Simulation summary

We ran MEAM (force field) on MnCoNi6 (C2/m) (ε_biax = -0.5% in the (001) plane) and found that its strain energy per atom is 0.504 meV/atom and its average of the two in-plane principal stresses (tension taken as positive) is -1.456 GPa.
When HfSeS (P-3m1) (ε_biax = +3% in the (0001) plane) is calculated with PBE+D3(BJ), the lowest optical-branch frequency at the BZ center (negative for an imaginary mode) is 16.40 cm^-1.
We ran PET-OMat-S (machine-learned potential) on HfZr2O6 (C2) (+1.2% axial strain in the [100] direction) and found that its volume per atom is 25 Å3/atom.
When Fe3Pt2Mn (P4/mmm) is calculated with PET-OMat-S (machine-learned potential), the Hill shear modulus is 117.9 GPa, the VRH Young's modulus is 302.0 GPa, the C11 is 461.4 GPa, the C12 is 116.6 GPa, the C13 is 152.1 GPa and the C33 is 317.7 GPa.